Q: What does DFT (r2SCAN) give for NbTaGe (I4/mmm, #139)?
A: The mean density of states in a window of roughly ±0.2 eV centred on E_F is 0.511 states/eV per atom, the polycrystalline shear modulus in the Voigt-Reuss-Hill approximation is 56.17 GPa, the aggregate Young's modulus Y (VRH) is 153.0 GPa, the C11 is 213.9 GPa, the C12 is 188.2 GPa and the C13 is 124.0 GPa.

Task: estimate the vdW-DF-cx result for TiFe5 (F-43m, #216) (remark: doubtful).
Answer: mean density of states in a window of roughly ±0.2 eV centred on E_F 0.877 states/eV per atom, spin polarization ratio near the Fermi energy -25.39 % and largest local spin magnetic moment μ_spin 2.834 μ_B

Q: What does DFT (PBEsol) give for MgZnPb (P63/mmc, #194)?
A: The mean density of states in a window of roughly ±0.2 eV centred on E_F is 0.392 states/eV per atom, the C11 is 54.98 GPa, the C12 is 61.65 GPa, the C13 is 32.17 GPa, the C33 is 74.02 GPa and the C44 is 5.97 GPa.

Task: estimate the DFT (PBEsol) result for B11 TiAu (P4/nmm, #129) (-2% equibiaxial strain in (001)).
Answer: mean density of states in a window of roughly ±0.2 eV centred on E_F 0.488 states/eV per atom, mean magnitude of the group velocity on the Fermi surface 4.228 10⁵ m/s and average of the two in-plane principal stresses (tension taken as positive) -3.397 GPa